Relaxed structures from a DFT study of the aqueous cleavage of the Si-O bond of Si-OH at a corner of the cube Si8O12, whose other corners bear H (a cluster model of SiO2) by acid hydrolysis with H3O⁺; 3 further explicit waters

They can include metastable forms and fragments. Learned potentials proposed many of the starting structures.

The reactants' complex (17 H, 17 O and 8 Si atoms, charge +1, singlet), relaxed in B3LYP-D4 in a continuum of water:
42
pbc="F F F"
O -2.829 -0.674 -2.357
Si -3.547 0.79 -2.344
O -2.515 1.895 -2.956
Si -1.059 2.626 -2.885
O 0.107 1.499 -3.062
Si 0.849 0.175 -2.466
O -0.203 -1.071 -2.441
Si -1.624 -1.678 -1.915
O -1.586 -1.786 -0.288
Si -1.479 -1.021 1.15
O -2.684 0.072 1.268
Si -3.383 1.44 0.721
O -3.904 1.195 -0.805
O -2.28 2.642 0.723
Si -0.875 3.281 0.198
O -0.892 3.344 -1.431
O 0.355 2.32 0.68
Si 1.008 0.831 0.612
O 2.402 0.756 1.433
O 1.329 0.48 -0.939
O -0.052 -0.238 1.221
O 2.274 -2.866 0.154
O 4.066 -1.09 0.171
O 2.262 -0.582 3.734
O 1.469 -2.919 2.513
H -4.768 0.754 -3.144
H -0.951 3.622 -3.948
H 2.001 -0.164 -3.296
H -1.84 -3.002 -2.493
H -1.583 -1.988 2.237
H -4.51 1.799 1.578
H -0.699 4.621 0.749
H 3.616 -0.316 0.581
H 2.389 0.33 2.335
H 1.535 -2.607 -0.425
H 1.919 -2.889 1.155
H 3.016 -2.131 0.096
H 4.348 -0.794 -0.709
H 3.092 -0.651 4.234
H 1.612 -0.231 4.365
H 1.756 -2.106 2.998
H 1.859 -3.666 2.993

The products' complex (17 H, 17 O and 8 Si atoms, charge +1, singlet), relaxed in B3LYP-D4 in a continuum of water:
42
pbc="F F F"
O 3.582 -0.712 2.033
Si 3.449 -2.139 1.257
O 3.754 -1.917 -0.331
Si 3.168 -1.288 -1.718
O 3.311 0.335 -1.669
Si 2.947 1.712 -0.871
O 3.42 1.568 0.683
Si 3.224 0.876 2.146
O 1.667 1.036 2.606
Si 0.118 0.572 2.388
O 0.055 -1.061 2.387
Si 0.321 -2.409 1.511
O 1.919 -2.687 1.412
O -0.287 -2.153 0.005
Si 0.008 -1.543 -1.49
O 1.587 -1.675 -1.832
O -0.428 0.04 -1.477
Si -0.186 1.434 -0.637
O -3.515 2.747 0.27
O 1.333 1.929 -0.911
O -0.398 1.114 0.941
O -1.2 2.577 -1.142
O -4.129 0.388 -0.707
O -3.095 -1.43 0.771
O -2.919 0.283 -2.958
H 4.389 -3.105 1.815
H 3.903 -1.821 -2.86
H 3.623 2.843 -1.499
H 4.099 1.517 3.123
H -0.721 1.102 3.458
H -0.36 -3.548 2.119
H -0.8 -2.25 -2.479
H -3.668 0.364 -1.628
H -2.25 -1.757 0.412
H -3.367 2.783 1.23
H -3.668 -2.211 0.828
H -3.708 -0.343 -0.12
H -3.932 1.285 -0.289
H -2.054 2.706 -0.662
H -4.154 3.453 0.075
H -3.057 1.076 -3.5
H -1.981 0.311 -2.691

The products' complex (17 H, 17 O and 8 Si atoms, charge +1, singlet), relaxed in B3LYP-D4 in a continuum of water:
42
pbc="F F F"
O 0.272 2.949 -2.308
Si -1.308 3.334 -2.435
O -1.867 3.783 -0.97
Si -2.104 3.412 0.601
O -0.66 3.1 1.292
Si 0.668 2.156 1.364
O 1.483 2.26 -0.045
Si 1.48 2.063 -1.665
O 1.229 0.487 -2.006
Si 0.238 -0.808 -1.943
O -1.173 -0.437 -2.673
Si -2.536 0.458 -2.698
O -2.137 2.022 -2.937
O -3.299 0.315 -1.264
Si -3.335 0.517 0.353
O -3.043 2.083 0.702
O -2.167 -0.405 1.027
Si -0.574 -0.728 1.096
O 3.312 -1.233 0.919
O 0.205 0.61 1.584
O -0.06 -1.165 -0.382
O -0.251 -1.899 2.167
O 2.294 -1.446 3.217
O 0.349 -4.269 1.105
O 2.514 -3.272 -0.275
H -1.48 4.426 -3.388
H -2.749 4.531 1.283
H 1.524 2.585 2.465
H 2.762 2.491 -2.218
H 0.858 -1.944 -2.617
H -3.411 0.001 -3.774
H -4.638 0.122 0.878
H 2.972 -0.442 0.465
H 2.97 -2.093 0.399
H 1.339 -1.593 3.027
H -0.094 -2.822 1.821
H 2.906 -1.261 1.883
H 2.333 -0.638 3.755
H -0.345 -4.652 0.542
H 0.575 -4.966 1.742
H 3.204 -3.955 -0.291
H 1.746 -3.675 0.201

An intermediate (17 H, 17 O and 8 Si atoms, charge +1, singlet), relaxed in B3LYP-D4 in a continuum of water:
42
pbc="F F F"
O 0.027 -3.89 1.101
Si -0.458 -3.503 2.61
O -1.832 -2.63 2.52
Si -2.662 -1.416 1.81
O -2.568 -1.597 0.189
Si -1.599 -1.367 -1.105
O -0.458 -2.535 -1.133
Si 0.651 -3.424 -0.332
O 1.975 -2.512 -0.064
Si 2.621 -1.11 0.47
O 2.441 -1.027 2.088
Si 1.478 -1.17 3.397
O 0.699 -2.603 3.327
O 0.383 0.036 3.392
Si -0.652 0.911 2.469
O -1.999 0.01 2.231
O 0.047 1.27 1.067
Si 0.451 0.928 -0.52
O 1.058 0.745 -2.48
O -0.871 0.075 -0.962
O 1.849 0.122 -0.25
O 0.461 2.567 -0.946
O 0.266 3.655 -3.149
O -0.172 4.406 0.668
O -0.776 1.398 -4.322
H -0.69 -4.719 3.384
H -4.06 -1.465 2.231
H -2.397 -1.428 -2.327
H 1.01 -4.599 -1.123
H 4.043 -1.063 0.138
H 2.284 -1.11 4.614
H -1.021 2.125 3.198
H 1.475 -0.115 -2.645
H 0.442 3.013 -1.926
H 0.196 3.278 -0.236
H -1.063 4.276 1.035
H -0.148 2.975 -3.732
H 1.118 3.874 -3.56
H 0.414 4.432 1.442
H 0.369 0.871 -3.188
H -1.701 1.17 -4.131
H -0.631 1.148 -5.249
